Simulation summary

Crystal, Symmetry, Case, Method, Lowest optical phonon frequency at Γ (imaginary shown as negative) [cm^-1], Average ε∞
Al3NO3, R-3m, "ε = +2% along [0001], all other strain components zero", PBEsol, 208.8, 3.679